DFT results

Task: estimate the r²SCAN+rVV10 result for SiH4 adsorbed on bare Mo(110) (coverage 0.89 per nm², intact) (remark: partly dissociated, with a bond stretched by over 18%; at best metastable, as a reacted form is lower in r2SCAN+rVV10).
Answer: shortest adsorbate–surface Si–Mo distance 2.51 Å, shortest adsorbate–surface H–Mo distance 1.81 Å and largest change in silicon-hydrogen bond length on adsorption 0.268 Å